DFT results

HSE06 on r²SCAN geometries run on AlN (P63mc), Ti on Al's site at the I1 stacking fault on (0001), charge +1 (remark: not checked against measurements) finished: segregation energy (on the site nearest the fault plane, negative if bound, from the side of the polar fault on which the guest's energy is lower) = 0.057 eV, segregation energy (on the lowest site near the fault, negative if bound, from the side of the polar fault on which the guest's energy is lower) = 0.009 eV
HSE06 run on •Si≡Si3 defect near the SiO2/Si(001) interface in model 3, 0.8 Å into the Si from interface 2, total charge +1, reaction: Si-H + H in a bond of the channel → bare Si + H2 (remark: one path at one site in one model; the H2 is bound to the site; the reactants have a lower arrangement; this method missed its lab check) finished: forward barrier = 0.84 eV, reaction energy (final less initial state) = 0.47 eV